First-principles data

1. GaAlO3 (Cm): PBEsol mean Al–neighbor distance (4 nearest neighbors) 1.847 Å